Simulation summary

crystal, symmetry, case, functional, result
TiIrO4, I4_1md, -, PBEsol, electronic density of states near the Fermi level (within about 0.4 eV) 0.428 states/eV per atom
MnCo7, Fm-3m, at p = 9 GPa, OFR2, electronic density of states near the Fermi level (within about 0.2 eV) 1.235 states/eV per atom; spin polarization P close to the Fermi level -19.63 %; largest on-site spin moment 2.207 μ_B
Na4Li4HfTiO8, P-1, -, PBEsol, mean atomic volume 11.4 Å3/atom
Eu3MgPt4, P4/mmm, -, HSE06, mean atomic volume 21.6 Å3/atom